First-principles data

Formula, Symmetry, Case, Theory, Remark, A_iso(²⁵Mg) [MHz], ²⁵Mg axial hyperfine parameter b (A∥ = a + 2b) [MHz]
periclase (magnesia), -, "Li on the Mg site adjacent to Li on the Mg site, charge -1, spin 1/2, about C2v symmetry, nucleus: Mg with 6 O at 2.07 to 2.13 Å, 2.13 Å from the atom with the most spin, mean of 2 alike", HSE, "HSE06, which gave the structure, may spread the hole too far; the isotropic part lacks core polarization", 2.11, -0.23
cubic carbon (C), Fd-3m, "Mg at a substitutional site adjacent to a vacancy, charge +1, spin 3/2, about C2h symmetry, nucleus: Mg with 6 C at 2.09 to 2.10 Å, part of the defect, 2.1 Å from the atom with the most spin", r²SCAN on HSE06 geometries, a state with opposed spins is lower; the ground state is unsure; the isotropic part lacks core polarization, 7.92, 1.77
4H-silicon carbide, -, "B on the Si site adjacent to Mg on the Si site, 4H polytype, charge +1, spin 1, on the quasi-cubic site of Si and the quasi-cubic site of Si, about C1 symmetry, nucleus: Mg with 4 C at 2.15 to 2.29 Å, part of the defect, 2.15 Å from the atom with the most spin", PBEsol on HSE06 geometries, the isotropic part lacks core polarization, 4.46, 0.98
monoclinic hafnium dioxide, P21/c, "Mg on the Hf site adjacent to interstitial Cu, charge 0, spin 1/2, about C1 symmetry, nucleus: Mg with 6 O at 2.01 to 2.33 Å and 1 Cu at 2.46 Å, part of the defect, 2.46 Å from the atom with the most spin", r²SCAN on HSE06 geometries, the isotropic part lacks core polarization, 0.86, -0.16